gas-phase protolysis Sc(N(CH3)2)3 + HCl → Sc(N(CH3)2)2Cl + HN(CH3)2 by PW6B95-D3(BJ)//ωB97X-D3(BJ) (remark: the same calculation in ωB97M-V missed its lab check on transition metals' reaction enthalpies) → molar reaction enthalpy Δ_rH at T = 298 K -130.4 kJ/mol
gas-phase reaction MoOCl → MoCl + O by CCSD(T)//PBE0-D3(BJ) (remark: not checked against measurements) → enthalpy change for the reaction at 298 K 612.8 kJ/mol